Computed values

* WSnPtS₆ (space group Cm, No. 8): DFT (LDA) (remark: doubtful) average DOS within approximately ±0.2 eV of the Fermi level 0.360 states/eV per atom
* Co₂NiPt₃Cu₆ (space group C2/m, No. 12): DFT (PBEsol) total magnetic moment per atom 0.30 μB/atom
* ScZrO (space group P4/nmm, No. 129): vdW-DF3-opt2 average DOS within approximately ±0.2 eV of the Fermi level 0.676 states/eV per atom
* Ni₄Zn₃Al (space group I4/mmm, No. 139), at p = 5 GPa: DFT (PBEsol) V/N 11.2 Å3/atom